Calculated properties

Task: estimate the LDA result for the (001) surface of BaSi2 (space group P4_332) (d_slab = 15.0 Å).
Answer: work function φ 3.25 eV

Q: What does HSE06 give for zinc-blende InSb (space group F-43m)?
A: The calculated largest eigenvalue gap in the neighborhood of the Fermi level is 0.368 eV and the calculated energy separation between the highest filled and lowest empty states is 0.368 eV.
Experiment gives InSb (F-43m) a band gap of 0.17 eV (sphalerite, 300 K, direct).

Q: What does r2SCAN give for the (100) surface of Fe5B2 (space group Cmmm) (5.8 Å film)?
A: The mean nearest-neighbour distance is 2.066 Å, the distance between the top and bottom atomic planes of the slab is 4.370 Å and the shortest nearest-neighbor distance is 1.760 Å.

Q: What does HSE06 give for alpha-cristobalite GeO2 (space group P4_12_12)?
A: The calculated largest eigenvalue gap in the neighborhood of the Fermi level is 5.496 eV and the calculated energy separation between the highest filled and lowest empty states is 5.496 eV.
As measured, GeO2 (amorphous) has an optical gap of 5.6 eV (absorption edge, fused glass).

Q: What does HSE06 give for a Fe substitutional on Al (5-fold site) in Al3Ga4CuLa2 (space group C222) (1 out of 9)?
A: The substitutional energy is 0.47 eV.

Q: What does HSE06 give for the (110) surface of NiPtSb4 (space group P2/m) (d_slab = 12.6 Å)?
A: The calculated energy band gap is 0.00 eV.

Task: estimate the HISS result for a neutral Si vacancy (4-fold site) in Ni2TiHfSi2 (space group R3m) (24 atoms/cell).
Answer: calculated energy separation between the highest filled and lowest empty states 0.090 eV

Q: What does PBEsol give for the (11-20) surface of SnPbMgSe3 (space group P3m1) (d_slab = 6.2 Å)?
A: The E_vac − E_CBM is 4.17 eV.

Q: What does HSE06 give for Cu2GeSeS2 (space group Cc)?
A: The formation enthalpy is -0.40 eV atom⁻¹.

Task: estimate the r2SCAN+D3(BJ) result for a neutral Cd-on-Mg antisite defect in Cd3Mg2S5 (space group Imm2) (30-atom supercell, referenced to the pure elements).
Answer: formation enthalpy 1.73 eV

Q: What does HSE06 give for an Ag substitutional on Y in β-Y2Si2O7 (space group C2/m) (1 out of 6) (remark: doubtful: it includes the strain energy of another functional's geometry)?
A: The substitutional energy is 12.00 eV.

Q: What does PBEsol give for an As substitutional on Co in fluorite-type CoSi2 (1 out of 8)?
A: The density of states within about 0.4 eV of the Fermi energy is 0.241 states/eV per atom.